First-principles data

| compound | space group | system | method | remark | ΔEf [eV] |
|---|---|---|---|---|---|
| As2C2HfTa3 | No. 156 | neutral Vac_C center (next to 6 Ta), 32-atom supercell, referenced to the pure elements | rev-vdW-DF2 | doubtful: it includes the strain energy of another functional's geometry | 2.4 |
| Ca2N4SrW | No. 31 | neutral Vac_N center (site 1 of 3), 32-atom supercell, referenced to the pure elements | MACE-MPA-0 (machine-learned potential) | - | 3.2 |
| PdRhY2 | No. 123 | neutral Vac_Pd center, 32-atom supercell, referenced to the pure elements | r2SCAN+SOC | doubtful: it includes the strain energy of another functional's geometry | 1.9 |
| La2Rh4Ge3Si | P-4m2 | neutral Ge-on-Rh antisite (site 1 of 3), 40-atom cell, from the pure elements | rev-vdW-DF2 | doubtful: it includes the strain energy of another functional's geometry | 1.5 |